Calculations on *Al(CH3)3Cl → *Al(CH3)3 + *Cl over Rh(211) with harmonic transition-state theory on RPBE//rev-vdW-DF2 (remark: the saddle is mainly another motion than the bond's breaking; further bonds break past the saddle) yield a log10 of the reverse reaction rate per site in s⁻¹ at unit coverages and 300 °C of 5.8. With harmonic transition-state theory on RPBE//rev-vdW-DF2, we obtain for C2H6* → C2H5* + H* on Hf/N-terminated HfN(100) (remark: the program warned about an electronic state) a log10 of the reverse reaction rate per site in s⁻¹ at unit coverages and 300 °C of -1.7 and a common logarithm of the reaction probability per molecule striking the surface from the gas at 300 °C of -16.4. Calculations on H2 dissociation (H2* → 2 H*) on Mo(321) with 5.4 preadsorbed SiCl per nm² (simulation cell of 1.11 nm² in the surface plane) with harmonic transition-state theory on r2SCAN+rVV10//rev-vdW-DF2 (remark: the same calculation in rev-vdW-DF2 missed its lab check on clean surfaces' barriers; an adsorbed state may be short-lived; the layer is metastable) yield a log10 of the reverse reaction rate per site in s⁻¹ at unit coverages and 300 °C of 4.1. With harmonic transition-state theory on optB88-vdW//rev-vdW-DF2, we obtain for the reaction CCCC* → CCC* + C* on Si-terminated NbSi2(10-12) (remark: the same calculation in rev-vdW-DF2 missed its lab check on barriers; the surface itself rearranges; a lower minimum than the products' lies just after the saddle) a log10 of the reverse reaction rate per site in s⁻¹ at unit coverages and 300 °C of 2.8. Calculations on the reaction SiC* → C* + Si* on Si-terminated TaSi2(10-12) with harmonic transition-state theory on r2SCAN+rVV10//rev-vdW-DF2 (remark: the same calculation in rev-vdW-DF2 missed its lab check on barriers; the surface itself rearranges; the saddle has no imaginary mode on a rigid slab) yield a log10 of the reverse reaction rate per site in s⁻¹ at unit coverages and 300 °C of 10.1. Calculations on TaI(ads) + H(ads) → Ta(ads) + HI(ads) on Al-terminated Al3Ta(110) with harmonic transition-state theory on r2SCAN+rVV10//rev-vdW-DF2 (remark: the same calculation in rev-vdW-DF2 missed its lab check on barriers) yield a log10 of the reverse reaction rate per site in s⁻¹ at unit coverages and 300 °C of 12.8. Calculations on Si2Cl6* → SiCl2SiCl3* + Cl* on Ni/Si-terminated NiSi(111) with harmonic transition-state theory on RPBE//rev-vdW-DF2 yield a log10 of the reverse reaction rate per site in s⁻¹ at unit coverages and 300 °C of -6.5 and a common logarithm of the reaction probability per molecule striking the surface from the gas at 300 °C of -16.1. With harmonic transition-state theory on r2SCAN+rVV10//rev-vdW-DF2, we obtain for the reaction Al(CH3CH(CH2)CH3)3Cl* + ScCp2* → Sc(CH3CH(CH2)CH3)Cp2* + Al(CH3CH(CH2)CH3)2Cl* on Al/Sc-terminated Al3Sc(111) (remark: the same calculation in rev-vdW-DF2 missed its lab check on barriers; a pose with a barely broken bond is lower) a log10 of the reverse reaction rate per site in s⁻¹ at unit coverages and 300 °C of -2.3. With harmonic transition-state theory on RPBE//rev-vdW-DF2, we obtain for hfac* + HCOOH* → Hhfac* + HCOO* on Ir(111) (Hhfac: hexafluoroacetylacetone (enol), hfac: hexafluoroacetylacetonate) a log10 of the reverse reaction rate per site in s⁻¹ at unit coverages and 300 °C of 10.1. Calculations on the reaction Al(CH3)3Cl* + TiCpCl2* → Ti(CH3)CpCl2* + Al(CH3)2Cl* on Al-terminated Al3Ti(110) with harmonic transition-state theory on r2SCAN+rVV10//rev-vdW-DF2 (remark: the same calculation in rev-vdW-DF2 missed its lab check on barriers; an adsorbate has partly split; may include the slab's own magnetism; only an estimate, as no saddle converged) yield a log10 of the reverse reaction rate per site in s⁻¹ at unit coverages and 300 °C of 4.7. Calculations on the fragmentation of adsorbed SiClN(CH3)2 into N(CH3)2 and SiCl adspecies on Si-terminated t-MoSi2(112) with harmonic transition-state theory on r2SCAN+rVV10//rev-vdW-DF2 (remark: the same calculation in rev-vdW-DF2 missed its lab check on barriers; the surface itself rearranges) yield a log10 of the reverse reaction rate per site in s⁻¹ at unit coverages and 300 °C of 10.0. Calculations on C2H4* → 2 CH2* on the Si-terminated (112) surface of tetragonal WSi2 with harmonic transition-state theory on optB88-vdW//rev-vdW-DF2 (remark: the same calculation in rev-vdW-DF2 missed its lab check on barriers; the surface itself rearranges) yield a log10 of the reverse reaction rate per site in s⁻¹ at unit coverages and 300 °C of -0.5. With harmonic transition-state theory on optB88-vdW//rev-vdW-DF2, we obtain for the reaction NH3* + F* → NH2* + HF* on Mo/N-terminated β-Mo2N(001) (remark: the same calculation in rev-vdW-DF2 missed its lab check on barriers) a log10 of the reverse reaction rate per site in s⁻¹ at unit coverages and 300 °C of 11.6. With harmonic transition-state theory on r2SCAN+rVV10//rev-vdW-DF2, we obtain for the reaction AlH2(acac)* → AlH(acac)* + H* on Al/Co-terminated CoAl(110) (acac: acetylacetonate) (remark: the same calculation in rev-vdW-DF2 missed its lab check on barriers; the slab's lower magnetic state isn't used) a log10 of the reverse reaction rate per site in s⁻¹ at unit coverages and 300 °C of 12.2 and a common logarithm of the reaction probability per molecule striking the surface from the gas at 300 °C of 0.0. Calculations on Ta(NH)I3* → TaNI3* + H* on the N-terminated ε-TaN(10-11) surface with harmonic transition-state theory on r2SCAN+rVV10//rev-vdW-DF2 (remark: the same calculation in rev-vdW-DF2 missed its lab check on barriers; a reactant or product has no intact minimum; further bonds break past the saddle) yield a log10 of the reverse reaction rate per site in s⁻¹ at unit coverages and 300 °C of -13.5. With harmonic transition-state theory on optB88-vdW//rev-vdW-DF2, we obtain for the surface reaction Al(CH3)3(a) → Al(CH3)2(a) + CH3(a) on Al-terminated θ-CuAl2(001) in the presence of preadsorbed Cu (21.9 atoms nm⁻²) (simulation cell of 1.46 nm² in the surface plane) (remark: the same calculation in rev-vdW-DF2 missed its lab check on clean surfaces' barriers; the surface itself rearranges; the layer rearranges into a lower form than its reference; an adsorbed state may be short-lived; the layer has a lower arrangement that the search missed; the barrier may be too high, as the path starts above the reactants' lowest state; counts from the reactant's rearranged layer; the top may be too high, as its layer is in a higher form than the reactant's; the layer is metastable; the products may have a lower form, or attract) a log10 of the reverse reaction rate per site in s⁻¹ at unit coverages and 300 °C of 13.1. With harmonic transition-state theory on r2SCAN+rVV10//rev-vdW-DF2, we obtain for the TiBr4* + AlH3* ⟶ AlH3Br* + TiBr3* step at the Al-terminated γ-TiAl (110) slab (remark: the same calculation in rev-vdW-DF2 missed its lab check on barriers; a bond is so stretched that an adsorbate may be little more than its pieces; the energy of spin polarization is rev-vdW-DF2's; a lower path, on which other bonds change too, may exist; the slab's lower magnetic state isn't used) a log10 of the reverse reaction rate per site in s⁻¹ at unit coverages and 300 °C of 0.2. Calculations on HCN(ads) → CH(ads) + N(ads) on C54-TiSi2(131) (Si/Ti termination, a < b < c) with harmonic transition-state theory on r2SCAN+rVV10//rev-vdW-DF2 (remark: the same calculation in rev-vdW-DF2 missed its lab check on barriers) yield a log10 of the reverse reaction rate per site in s⁻¹ at unit coverages and 300 °C of -3.6 and a common logarithm of the reaction probability per molecule striking the surface from the gas at 300 °C of 0.0. With harmonic transition-state theory on r2SCAN+rVV10//rev-vdW-DF2, we obtain for the reaction cyclo[C(CH3)(SiCl2)CHCHCHCH]* → cyclo[C(CH3)(SiCl)CHCHCHCH]* + Cl* on Si-terminated PtSi(011) (axes b < a < c) (remark: the same calculation in rev-vdW-DF2 missed its lab check on barriers; the surface itself rearranges) a log10 of the reverse reaction rate per site in s⁻¹ at unit coverages and 300 °C of 7.0. With harmonic transition-state theory on rev-vdW-DF2, we obtain for the reaction CH2CH2I* → C2H4* + I* on Ru(0001) (remark: this method missed its lab check on barriers; no saddle, as the path falls straight to the products; a reactant or product has no intact minimum) a log10 of the reverse reaction rate per site in s⁻¹ at unit coverages and 300 °C of -4.9. Calculations on the surface reaction WF6* + B* ⟶ WF5* + BF* on the W(110) slab with harmonic transition-state theory on RPBE//rev-vdW-DF2 (remark: DFT didn't follow the whole path) yield a log10 of the reverse reaction rate per site in s⁻¹ at unit coverages and 300 °C of -12.0. Calculations on I loss from adsorbed cyclo[CH(SiI)CHCHCHCH] to give adsorbed cyclo[CH(Si)CHCHCHCH] and adsorbed I on Sc/Si-terminated ScSi(010) (axes ordered c < a < b) with harmonic transition-state theory on r2SCAN+rVV10//rev-vdW-DF2 (remark: the same calculation in rev-vdW-DF2 missed its lab check on barriers; the program warned about an electronic state; the path may rise further; a lower path, on which other bonds change too, may exist; the barrier may be far too high, as the path may not begin at the reactant's lowest pose; only an estimate, as no saddle converged) yield a log10 of the reverse reaction rate per site in s⁻¹ at unit coverages and 300 °C of -11.8.